Simulation summary

PBEsol gives NaGaGeSe4 in I-4 a V/N of 27.3 Å^3/atom.
PBEsol gives Ag$_3$CuS$_2$ in R$\bar{3}$m (remark: without LO-TO splitting) a highest optical phonon frequency at Γ of 440 cm⁻¹.
r2SCAN gives Nb5Ag in Cmmm (+1.5% uniaxial strain along [100]) a distance from Nb to its farthest first-shell neighbor of 3.355 Å and an average transverse strain of -0.473 %.
PBEsol predicts that CsRbNa$_2$Se$_2$ in P4mm has a V/N of 31.7 Å^3/atom.